Formula & Space group & System & Method & Remark & Result \\
\hline
RhPt5In2 & Pbam & neutral Pt vacancy (site 3 of 3), 32-atom cell, from the pure elements & PET-OMat-S (machine-learned potential) & - & E$_{form}$ 1.07 eV \\
TiNb$_2$Sn & F-43m & (110) surface plane, slab thickness = 4.6 Å & DFT-HSE06 & - & theoretical bandgap 0.00 eV \\
In$_2$CrMnO$_6$ & P1 & neutral O vacancy ($\mathrm{V_{O}}$) (site 1 of 6), 30-atom supercell, elemental reference states & optB88-vdW & doubtful: it includes the strain energy of another functional's geometry & E$_{form}$ 4.47 eV \\
Hf5S8Se2 & C2/m & - & DFT (LDA) & doubtful: it includes the strain energy of another functional's geometry & ΔH$_f$ -1.61 eV per atom \\
Zr5Ti3N8 & P4/mmm & Nb substituting for Zr (site 3 of 3), 10% Nb & DFT-r2SCAN & - & density of electronic states g(E) within roughly 0.4 eV on either side of the Fermi level 0.397 states/eV per atom \\
TiRhPtCu & P-1 & - & DFT-HSE06 & - & density of electronic states g(E) within roughly 0.4 eV on either side of the Fermi level 0.194 states/eV per atom \\
CuIn$_3$ & P2$_1$/m & (110) surface plane, slab thickness = 10.6 Å & DFT-HSE06 & doubtful & density of electronic states g(E) within roughly 0.2 eV on either side of the Fermi level 0.307 states/eV per atom \\
CaGa$_4$O$_7$ & C2/c & Re dopant on a Ga site ($\mathrm{Re_{Ga}}$) (site 2 of 2), sublattice concentration 1/8 & DFT-HSE06 & doubtful & substitution energy E$_{sub}$ 4.79 eV \\
In$_2$MnZr$_2$Se$_6$ & C2/m & (010) surface plane, slab thickness = 11.3 Å & DFT-HSE06 & - & largest on-site spin moment 4.463 μB \\
KHO & P21/c & neutral O vacancy, 24-atom cell, from the pure elements & DFT-r2SCAN & - & E$_{form}$ 3.92 eV \\
Ag$_4$Al$_3$ & Immm & - & DFT-r2SCAN & - & density of electronic states g(E) within roughly 0.2 eV on either side of the Fermi level 0.264 states/eV per atom \\
CoIn6 & P4/mmm & neutral Co vacancy, 28-atom cell & DFT-PBEsol & - & density of electronic states g(E) within roughly 0.4 eV on either side of the Fermi level 0.573 states/eV per atom \\